Task: estimate the r2SCAN meta-GGA result for intermetallic RaPb2 (space group P-3m1, trigonal).
Answer: volumetric mass density 8.76 g cm⁻³, energy above the lowest-energy combination of other phases -35 meV atom⁻¹, cohesive energy 2.94 eV per atom and electronic DOS g(E_F) 0.03 per eV per atom